Within r²SCAN+D3(BJ), Al3 N8 Sc4 Y1 in R3m, rhombohedral is found to have a mh* (harmonic average over directions) of 0.445 m₀.
Be2Zn3Se4Te in R3m was studied in r²SCAN, where its mh* (harmonic average over directions) equals 0.368 m₀.
ordered GaTe0.75Se0.25 in P3m1, trigonal was studied in TASK, where its mh* (harmonic average over directions) equals 0.364 m₀.
LiCaScF6 in P-6 was studied in r²SCAN (remark: doubtful), where its mh* (harmonic average over directions) equals 5.550 m₀.
Cl6 Ge1 K2 Mg1 in R-3, rhombohedral was studied in PBEsol, where its mh* (harmonic average over directions) equals 2.244 m₀.
Within r²SCAN+D3(BJ)+SOC, Bi1 F6 Li1 Zn1 in P3, trigonal is found to have a mh* (harmonic average over directions) of 2.673 m₀.
Cd1 Hf1 N2 in P3m1, trigonal was studied in PBEsol, where its mh* (harmonic average over directions) equals 0.350 m₀, its GH equals 61.96 GPa, its aggregate Young's modulus Y (VRH) equals 166.8 GPa, its C11 equals 323.7 GPa and its C12 equals 113.1 GPa.
Ga2 S1 Te2 in Cc, monoclinic was studied in WC, where its mh* (harmonic average over directions) equals 0.392 m₀.
Ag1 F4 Y1 in P4/mmm, tetragonal was studied in TASK (remark: doubtful), where its mh* (harmonic average over directions) equals 9.208 m₀.
ordered Ba0.5Sr0.5PtO3 in Amm2, orthorhombic was studied in r²SCAN, where its mh* (harmonic average over directions) equals 1.868 m₀.
Within LDA, Au2 Ge1 Hg1 S2 Se2 in C2, monoclinic is found to have a mh* (harmonic average over directions) of 0.562 m₀.
Al1 B4 P4 Sb1 in I-4, tetragonal was studied in PBEsol, where its mh* (harmonic average over directions) equals 0.390 m₀, its GH equals 103.3 GPa, its aggregate Young's modulus Y (VRH) equals 246.3 GPa, its C11 equals 251.8 GPa and its C12 equals 62.12 GPa.
Within MS-B86bl, InAl2P2Sb in Cm (remark: doubtful) is found to have a mh* (harmonic average over directions) of 0.244 m₀.
Within PBEsol+U, Ba1 Bi1 O6 V1 in P312, trigonal (remark: doubtful) is found to have a mh* (harmonic average over directions) of 2.128 m₀.
Within BLYP, SrYNO in P4/mmm is found to have a mh* (harmonic average over directions) of 0.353 m₀.
Pb1 Se3 Sr1 Te1 Zn2 in Pm, monoclinic was studied in r²SCAN, where its mh* (harmonic average over directions) equals 0.538 m₀.
Al1 O6 Sn2 Ta1 in R-3, rhombohedral was studied in AM05, where its mh* (harmonic average over directions) equals 0.431 m₀.
Within PBEsol, Cd1 Ge1 In2 O6 in R3, rhombohedral (remark: doubtful) is found to have a mh* (harmonic average over directions) of 1.944 m₀.
BaLaAgS3 in Cmcm was studied in r²SCAN, where its mh* (harmonic average over directions) equals 0.670 m₀.
Within PBEsol, Ag2Zn2AlGaS6 in P1 (remark: doubtful) is found to have a mh* (harmonic average over directions) of 1.102 m₀.
CsYTe2 in R3m was studied in PBEsol (remark: doubtful), where its mh* (harmonic average over directions) equals 0.380 m₀.
Within TASK, Ag1 Al1 S1 Te1 in I2_12_12_1, orthorhombic is found to have a mh* (harmonic average over directions) of 0.578 m₀.
Au1 Na1 Se2 Sr1 in P2/c, monoclinic was studied in r²SCAN, where its mh* (harmonic average over directions) equals 0.672 m₀.
Hf1 In2 Mg1 O6 in R3, rhombohedral was studied in r²SCAN, where its mh* (harmonic average over directions) equals 2.607 m₀ and its highest phonon frequency at q = 0 for the cell used in the calculation equals 669.4 1/cm.
Within BEEF-vdW, Pb1 Se1 Te1 Zn1 in R3m, rhombohedral is found to have a mh* (harmonic average over directions) of 0.341 m₀.
InGa2Sb3 in Cmc21 was studied in AK13, where its mh* (harmonic average over directions) equals 0.076 m₀.
Pd1 Se1 Sr2 in R-3m, rhombohedral was studied in PBEsol, where its mh* (harmonic average over directions) equals 0.218 m₀, its GH equals 21.98 GPa, its aggregate Young's modulus Y (VRH) equals 56.07 GPa, its C11 equals 68.15 GPa and its C12 equals 23.24 GPa.
Ge3 S2 Se2 Sn3 Te2 in Cm, monoclinic was studied in optB88-vdW, where its mh* (harmonic average over directions) equals 0.214 m₀.
S5 Se3 Sn3 Ti1 in P3m1, trigonal was studied in r²SCAN+rVV10, where its mh* (harmonic average over directions) equals 0.256 m₀, its GH equals 21.89 GPa, its aggregate Young's modulus Y (VRH) equals 54.40 GPa, its C11 equals 129.2 GPa and its C12 equals 33.59 GPa.
Li1 Mg1 Na1 Te2 in I-4m2, tetragonal was studied in SCAN+rVV10, where its mh* (harmonic average over directions) equals 0.572 m₀.
Within PBEsol, Be2 O1 Te1 in Cm, monoclinic is found to have a mh* (harmonic average over directions) of 0.587 m₀, a GH of 26.32 GPa, an aggregate Young's modulus Y (VRH) of 67.63 GPa, a highest phonon frequency at q = 0 for the cell used in the calculation of 1004 1/cm, a νH of 0.285 and an isotropic aggregate VP of 4.614 km s⁻¹.
Within r²SCAN, InGaS2Se in Cm is found to have a mh* (harmonic average over directions) of 0.898 m₀.